First-principles data

Within r2SCAN, monoclinic LiTeOF<sub>5</sub> in No. 12 is found to have a volumetric mass density of 3.06 g/cc, a decomposition energy ΔE<sub>d</sub> (compound minus competing phases) of 32 meV/atom and an E<sub>coh</sub> per atom of 3.58 eV/atom.

Hf2TaWC4 in P63/mmc was studied in PBEsol, where its volumetric mass density equals 14.19 g/cc, its decomposition energy ΔE<sub>d</sub> (compound minus competing phases) equals 21 meV/atom and its total DOS at the Fermi energy equals 0.23 per eV per atom.

Within r2SCAN, monoclinic Y<sub>2</sub>RuO<sub>6</sub> (yttrium ruthenium oxide) in No. 14 is found to have a volumetric mass density of 5.41 g/cc, a decomposition energy ΔE<sub>d</sub> (compound minus competing phases) of 85 meV/atom and an E<sub>coh</sub> per atom of 6.06 eV/atom.

Nd3As3Se2 in C2/m was studied in r2SCAN+rVV10, where its volumetric mass density equals 6.63 g/cc and its total DOS at the Fermi energy equals 0.108 per eV per atom.

ThRu3 in P63/mmc was studied in r2SCAN, where its volumetric mass density equals 12.96 g/cc, its decomposition energy ΔE<sub>d</sub> (compound minus competing phases) equals 304 meV/atom, its E<sub>coh</sub> per atom equals 6.17 eV/atom and its total DOS at the Fermi energy equals 1.17 per eV per atom.

Within r2SCAN+D4, rhombohedral CuBi<sub>2</sub>Sb<sub>2</sub> (copper bismuth antimonide) in No. 166 is found to have a volumetric mass density of 8.67 g/cc, a decomposition energy ΔE<sub>d</sub> (compound minus competing phases) of 143 meV/atom and a total DOS at the Fermi energy of 0.38 per eV per atom.

hexagonal Re<sub>5</sub>CN in No. 187 was studied in r2SCAN, where its volumetric mass density equals 19.02 g/cc, its decomposition energy ΔE<sub>d</sub> (compound minus competing phases) equals 12 meV/atom, its E<sub>coh</sub> per atom equals 7.24 eV/atom and its total DOS at the Fermi energy equals 0.31 per eV per atom.

tetragonal CaCoSi (calcium cobalt silicide) in No. 129 was studied in r2SCAN, where its volumetric mass density equals 3.68 g/cc, its E<sub>coh</sub> per atom equals 4.30 eV/atom and its total DOS at the Fermi energy equals 0.464 per eV per atom.